First-principles data

We ran DFT (r2SCAN) on Nb$_{3}$AsP$_{2}$ (C2) (ε$_{biax}$ = +2.4% in the (100) plane) and found that its volume is 17.0 Å³ per atom.

We ran DFT (LDA) on HgCdBr$_{4}$ (P$\bar{4}$m2) and found that its hole mass (harmonic mean over directions) is 0.573 m_e, its shear modulus (Hill average) is 5.72 GPa, its Young's modulus (Hill average) is 15.68 GPa, its elastic constant C11 is 38.10 GPa and its elastic constant C12 is 10.68 GPa.